First-principles data

| formula | symmetry | theory | result |
|---|---|---|---|
| Ca2NbO4 | Pbam | r2SCAN meta-GGA | electrons per atom (filled shells, Nb 4d) 2.9; band centre from the valence band top (filled shells, Nb 4d) -4.73 eV; electrons per atom (filled shells, O 2p) 5.1; band centre from the valence band top (filled shells, O 2p) -5.04 eV |
| tetragonal Ga₆Ce | P4/nbm, No. 125 | r2SCAN meta-GGA | electrons per atom (filled shells, Ce 5d) 2.3; band centre from the Fermi level (filled shells, Ce 5d) -2.55 eV; electrons per atom (filled shells, Ce 4f) 1.2; band centre from the Fermi level (filled shells, Ce 4f) -0.47 eV; electrons per atom (filled shells, Ga 4s) 1.0; band centre from the Fermi level (filled shells, Ga 4s) -6.73 eV |